First-principles data

Within HSE06, a Si dangling bond (backed by two Si and one Ge, a centre of the Pb family) near the interface of SiO2 on Si0.5Ge0.5(001) coherently strained to Si (0.9 Å from interface 1 on the Si0.5Ge0.5 side) (remark: one site in one model; one charge is only metastable; this method failed its lab check on Si and SiC) is found to have an E(+1/0) − EV, with EV of Si0.5Ge0.5 of -0.37 eV, a trap depth below the Si0.5Ge0.5 conduction band edge, +1/0 transition of 1.11 eV, a defect level (+1/0) above EV of a-SiO2 of 3.62 eV and a thermodynamic transition level (+1/0), energy below the conduction band minimum of amorphous SiO2 of 3.85 eV.
An In atom (neighbours O at 2.05, 2.06, 2.08 and 2.09 Å; nearest metal In at 3.21 Å; 2.26 Å from the defect) at an O vacancy (charge +1; the missing O was bonded to 1 In, 1 Ga and 1 Zn; nearest metals Ga at 1.7 Å, Zn at 1.9 Å, In at 2.3 Å, Ga at 2.8 Å and Ga at 3.3 Å) in reduced-density amorphous InGaZnO4 (ρ = 5.53 g cm⁻³) was studied in HSE06 on r2SCAN geometries (remark: not checked against measurements; a learned potential made the glass; this method's Ga and In couplings were 30 to 70% too small in two measured radicals; the isotropic part lacks core polarization; this form is never the stable one in HSE06), where its isotropic part of the ¹¹⁵In hyperfine tensor equals 157 MHz, its ¹¹⁵In HFCC (smallest-magnitude principal component) equals 148 MHz, its second-strongest principal hyperfine coupling to the indium-115 nucleus equals 149 MHz and its ¹¹⁵In A-tensor principal value (largest by absolute value) equals 175 MHz.
Ir(acac)(CO)2 adsorbed on Ir(111) precovered with 1.2 acac per nm² (1.61 nm² cell, acac: acetylacetonate) was studied in RPBE//rev-vdW-DF2 (remark: the same calculation in rev-vdW-DF2 missed its lab check on clean surfaces), where its ΔE_ads (negative for stable adsorption) equals -0.33 eV and its adsorption energy penalty vs. the clean surface (positive = weaker binding) equals 0.63 eV.
Within B2GP-PLYP-D3(BJ)//ωB97X-D3(BJ), dissociative electron attachment to gas-phase WO2I2 yielding WO2I⁻ + I (remark: not checked against measurements; includes a large, rough spin-orbit shift) is found to have an Eth (thermochemical, 0 K) of 1.12 eV.
Within LAK, an O vacancy in a stack of amorphous SiO2 between Ru(0001) electrodes with 1.1 more O per nm² (3.8 Å from the electrode's outer plane at interface 2, in the amorphous SiO2, at a site bonded to 2 Si, 10.5×10¹³ per cm²) (remark: one site in one model; only its sign was checked against measurements) is found to have a change in n-type Schottky barrier height, ΔSBH_n (positive with rising EWF) of 0.19 eV.
Within rev-vdW-DF2, the reaction CH3C* → CH3* + C* on Ni/Si-terminated NiSi(111) (remark: this method missed its lab check) is found to have an ETS − EIS, with the adsorbed reactant as initial state of 2.17 eV.
Within scalar-relativistic ωB97M-V, an isolated pair of neutral H and Bi atoms (lowest electronic state found, classical scattering by the repulsive part of the potential, by centre-of-mass energy) (remark: not checked against measurements) is found to have a σMT(E = 100 eV) of 1.33 Å², a σMT(E = 300 eV) of 0.647 Å², a σMT(E = 1000 eV) of 0.250 Å² and a σMT(E = 3000 eV) of 0.0907 Å².
the elementary step MoCl4* + B* → MoCl3* + BCl* on Mo(110) was studied in harmonic transition-state theory on rev-vdW-DF2 (remark: this method missed its lab check on barriers; further bonds break past the saddle), where its log10 of the forward rate constant in s⁻¹ at 200 °C, per site at unit coverages equals 2.7, its log10 of the forward rate constant in s⁻¹ at 300 °C, per site at unit coverages equals 4.5, its log10 of the forward rate constant in s⁻¹ at 400 °C, per site at unit coverages equals 5.8 and its lg(k_rev/s⁻¹) at 300 °C, site-normalised, unit coverages equals 11.9.
An O atom (bonded to Ru; one of 2 alike) of intact adsorbed RuO4 on Si(111):H with a single H on every topmost Si atom (θ = 0.87 nm⁻²) was studied in r2SCAN on r2SCAN+rVV10 geometries (remark: at best metastable, as a reacted form is lower; a bond of the surface opens; less sure, as electrons probably drifted into a level that the hole pulls down), where its O Bader charge (core-hole state, incl. hole charge) equals -0.45 e and its increase in the adsorbate's Bader electron population with the core hole (an overestimate of the charge transfer) equals 0.71.
Within r2SCAN, the fcc Cu(111)–C40 TaSi2(0001) contact (bottom-up sequence, lattice matching 13:4 (surface cells), largest strain 2.4%, in-plane rotation of close-packed rows 14° per successive crystal) (remark: an idealized interface) is found to have a Q_Bader/A of the lower Cu of -1.6 e/nm² and a net Bader charge per area σ_Bader of the upper TaSi2 of 1.6 e/nm².
Within CCSD(T)//ωB97X-D3(BJ), the gas-phase dissociative electron attachment e⁻ + InMe(nPr) → In(nPr)⁻ + CH3 (remark: not checked against measurements) is found to have an Eth (thermochemical, 0 K) of 0.88 eV.
Within transition-state theory on optB88-vdW//r2SCAN+rVV10, the reaction [C4H10O3P]H* + Hf(NMe2)4 → [C4H10O3P]Hf(NMe2)3* + HNMe2 (Hf(NMe2)4 = tetrakis(dimethylamido)hafnium) at a full inhibitor layer of butylphosphonic acid (bound by BuPO3H2 + OH* → PC4H10O3* + H2O; 3.4 per nm²) on amorphous TiO2 film surface with an areal OH density of 4.1/nm² (10 Pa gas pressure, 1.46 nm² cell) (remark: not checked against measurements; from a constrained structure, not a true saddle; one patch of a glass that a learned potential made; the separated products may be too high; with estimated vibrations) is found to have a lg(r_net / s⁻¹) per site, competing pathways excluded, T = 150 °C of 4.1, a lg(r_net / s⁻¹) per site, competing pathways excluded, T = 250 °C of 4.1 and a lg(r_net / s⁻¹) per site, competing pathways excluded, T = 350 °C of 4.0.
the pentatitanium trisilicide (0001) surface (space group P63/mcm) (outer planes as cut: Ti3Si3/Ti2/Ti3Si3/Ti2 at depths of 0.0/1.3/2.6/3.8 Å) was studied in RPBE//rev-vdW-DF2 (remark: not checked against measurements), where its surface formation energy (at mid-range chemical potentials) equals 1.73 J/m².
A free-standing 0.47 nm thick (111) film of Al3Sc (space group Pm-3m) (2 atomic layers) was studied in PBEsol on rescaled r2SCAN geometries (remark: this method missed its lab check on elements' work functions), where its WF equals 4.10 eV.
An O atom (bonded to 3 Ga at 1.90 to 2.01 Å) in non-crystalline Ga2O3 (quenched sample no. 3, free of defects) was studied in LAK on r2SCAN geometries (remark: such values missed their lab check; a learned potential made the glass), where its NQCC C_Q for ¹⁷O equals 6.70 MHz.
Within r2SCAN+rVV10, the reaction Ga (adatom) + Al (top layer) → Ga (top layer) + Al (adatom) (incorporation of an adatom) on clean (10-10)-oriented AlN surface (1.23 nm² surface cell) (remark: not checked against measurements) is found to have an incorporation energy ΔE (exothermic negative) of 1.51 eV.